Calculated properties

## P at the Σ7 (21-30)[0001] STGB in hcp Ru, solute coverage 1.64 atoms/nm²
PBEsol results
remark: the same calculation in r2SCAN missed its lab check
segregation energy from its most stable site in bulk Ru (negative if bound) (most stable site): -2.19 eV